DFT (PBE) gives a neutral Co vacancy (next to 6 Co, 1 Ge and 6 Si) in ordered CoGe₀.₂₅Si₀.₇₅ in R3, rhombohedral (vs. pure elements, 32 atoms/cell) a formation energy of 1.38 eV.
SevenNet-0+D3(BJ) (machine-learned potential) predicts that a neutral Se vacancy (site 1 of 6) in HfZr₃S₂Se₆ in Pm, monoclinic (vs. pure elements, 24 atoms/cell) has a formation energy of 2.86 eV.
DFT (PBE) predicts that a neutral Zn vacancy (site 2 of 4) in Cd₄Zn₄STe₇ in P1, triclinic (vs. pure elements, 32 atoms/cell) has a formation energy of 2.05 eV.
DFT-LDA gives a neutral C vacancy (next to 1 Ge and 3 Si) in GeSi₂C₃ in P3m1, trigonal (vs. pure elements, 24 atoms/cell) (remark: doubtful: it includes the strain energy of another functional's geometry) a formation energy of 3.46 eV.
DFT (PBEsol) predicts that a neutral Cd antisite on the Zn site in ordered Cd₀.₆Zn₀.₄O in R-3m, rhombohedral (vs. pure elements, 30 atoms/cell) has a formation energy of 0.62 eV.
PET-OMAD-S (machine-learned potential) predicts that a neutral N vacancy in ZrTiN2 in R-3m (28-atom cell, from the pure elements) has a formation energy of 2.93 eV.
DFT (PBE) predicts that a neutral Si antisite on the C site in Ge₄SiC in P3m1, trigonal (vs. pure elements, 24 atoms/cell) has a formation energy of -1.95 eV.
AM05 predicts that a neutral As vacancy (site 5 of 5) in InAl₅PAs₅ in Cm, monoclinic (vs. pure elements, 36 atoms/cell) (remark: doubtful: it includes the strain energy of another functional's geometry) has a formation energy of 3.34 eV.
r2SCAN meta-GGA gives a neutral O vacancy (next to 3 Mg and 1 Zn) in MgCaZnO₃ in P3m1, trigonal (vs. pure elements, 24 atoms/cell) (remark: doubtful: it includes the strain energy of another functional's geometry) a formation energy of 5.68 eV.
r2SCAN meta-GGA gives a neutral F vacancy in H₄NF-I (vs. pure elements, 36 atoms/cell) a formation energy of 6.09 eV.
RPBE gives neutral interstitial N in Al₃NO₃ in R-3m, rhombohedral (vs. pure elements, 28 atoms/cell) (remark: doubtful: it includes the strain energy of another functional's geometry) a formation energy of 6.41 eV.
DFT (PBE) gives a neutral Sn vacancy in a sheet of SnSe2 (under +0.5% of biaxial strain in its plane, 36-atom cell, Se-rich) a formation energy of 2.11 eV.
DFT-LDA gives neutral interstitial Sc in ordered Sc₀.₅Al₀.₅N in P3m1, trigonal (vs. pure elements, 36 atoms/cell) a formation energy of 4.93 eV.
PBEsol+D3(BJ) predicts that a neutral Si vacancy in SnGeSi₂O₈ in Cmmm, orthorhombic (vs. pure elements, 24 atoms/cell) (remark: doubtful: it includes the strain energy of another functional's geometry) has a formation energy of 13.81 eV.
PET-OMAD-S (machine-learned potential) gives neutral interstitial Se in ordered ZrSe₀.₅Te₁.₅ in P3m1, trigonal (vs. pure elements, 24 atoms/cell) (remark: doubtful: it includes the strain energy of another functional's geometry) a formation energy of 0.63 eV.
DFT-LDA predicts that a neutral I vacancy (site 1 of 4) in PbCdI₄ in P3m1, trigonal (vs. pure elements, 24 atoms/cell) has a formation energy of 2.54 eV.
PET-OMat-S+D3(BJ) (machine-learned potential) predicts that a neutral Si antisite on the Ti site in TiSiO₄ in Cmmm, orthorhombic (biaxial ε∥ = -2%, (001) plane in the ordered lattice's basis, cell size 24 atoms, μi at pure-element values) has a formation energy of 1.20 eV.
DFT (PBE) predicts that a neutral Ga vacancy in calcite-type GaBO₃ (vs. pure elements, 40 atoms/cell) (remark: doubtful: it includes the strain energy of another functional's geometry) has a formation energy of 9.75 eV.
r2SCAN meta-GGA gives a neutral H interstitial in BaPbO3 in Imma (30-atom cell, from the pure elements) a formation energy of -0.79 eV.
DFT (PBEsol) gives a neutral Ga antisite on the Sb site (site 5 of 5) in ordered In₀.₂Ga₀.₈Sb in Cm, monoclinic (vs. pure elements, 30 atoms/cell) a formation energy of 0.99 eV.
DFT (PBE) gives a neutral Zr vacancy in PbZr₃O₄F₆ in Fm-3m, cubic (vs. pure elements, 28 atoms/cell) (remark: doubtful: it includes the strain energy of another functional's geometry) a formation energy of 16.41 eV.
DFT (PBE) predicts that a neutral Pd interstitial in L12 PdAu3 in Pm-3m (32-atom cell, Au-rich) has a formation energy of 4.03 eV.
r2SCAN meta-GGA gives a neutral Si vacancy (site 9 of 9) in GeSi3 in Pm (24-atom cell, Ge-rich) a formation energy of 3.27 eV.
MACE-MPA-0 (machine-learned potential) predicts that a neutral Si vacancy (site 2 of 3) in ordered Ge₀.₆₂₅Si₀.₃₇₅ in P3m1, trigonal (silicon-rich, 32 atoms/cell) has a formation energy of 1.92 eV.
MACE-MPA-0 (machine-learned potential) gives a neutral S vacancy (site 4 of 5) in Hf₂Sn₂S₇Se in Cm, monoclinic (vs. pure elements, 24 atoms/cell) a formation energy of 1.21 eV.
MACE-MPA-0+D3(BJ) (machine-learned potential) predicts that a neutral Sr interstitial in Sr2PdO3 in Immm (30-atom cell, from the pure elements) has a formation energy of 1.33 eV.
MACE-MPA-0 (machine-learned potential) gives a neutral Te vacancy in ordered CdSe₀.₇₅Te₀.₂₅ in P3m1, trigonal (vs. pure elements, 32 atoms/cell) a formation energy of 2.28 eV.
DFT-LDA gives a neutral O vacancy (site 3 of 4) in Sn2GeSiO8 in Cmm2 (24-atom cell, from the pure elements) (remark: doubtful: it includes the strain energy of another functional's geometry) a formation energy of 4.30 eV.
DFT (PBEsol) gives a neutral O vacancy (next to 2 Ti) in PbTiO₃ in P4mm, tetragonal (vs. pure elements, 30 atoms/cell) (remark: doubtful: it includes the strain energy of another functional's geometry) a formation energy of 4.85 eV.
DFT-LDA predicts that a neutral Cd vacancy (site 1 of 5) in Cd₅HgS₆ in Cm, monoclinic (vs. pure elements, 24 atoms/cell) (remark: doubtful: it includes the strain energy of another functional's geometry) has a formation energy of 3.91 eV.
DFT-LDA gives a neutral As vacancy (site 4 of 5) in ordered Ga₀.₄In₀.₆As in Cm, monoclinic (vs. pure elements, 40 atoms/cell) (remark: doubtful: it includes the strain energy of another functional's geometry) a formation energy of 2.70 eV.
RPBE predicts that neutral interstitial Se in MgAl₂S₂Se₂ in I4₁md, tetragonal (vs. pure elements, 28 atoms/cell) (remark: doubtful: it includes the strain energy of another functional's geometry) has a formation energy of 2.73 eV.